Calculated properties

orthorhombic Cs$_{3}$RbBr$_{4}$ (cesium rubidium bromide) in Cmmm / r2SCAN (remark: without LO-TO splitting) / maximum zone-center phonon frequency (no LO-TO splitting): 88 1/cm
rhombohedral In$_{7}$P$_{2}$As$_{2}$Sb$_{3}$ in R3m, +2.4% uniaxial deformation along [0001], cell otherwise fixed / PBEsol (remark: without LO-TO splitting) / maximum zone-center phonon frequency (no LO-TO splitting): 285 1/cm